DFT results

* VSnS$_2$Se$_2$ (#156), +2.25% biaxial strain parallel to (0001), zero out-of-plane strain: DFT-LDA calculated band gap 0.00 eV
* Pb2LaVO6 (Pmm2): LAK calculated band gap 1.67 eV
* ordered Hf$_{0.5}$Zr$_{0.5}$O$_2$ (#115), +2.4% (001) biaxial strain: HSE06@PBE calculated band gap 5.78 eV
* Hg2ZnTe3 (C2): r2SCAN+D3(BJ) calculated band gap 0.89 eV